DFT results

PBE gives Be4ReGa (F-43m) a D(E) averaged from about 0.2 eV below to about 0.2 eV above E_F of 0.544 states/eV per atom. PBE predicts that TaMo (Cmmm) (at the lattice parameters of WMo) has a D(E) averaged from about 0.2 eV below to about 0.2 eV above E_F of 0.649 states/eV per atom and a mean Fermi speed of 7.128 10⁵ m/s.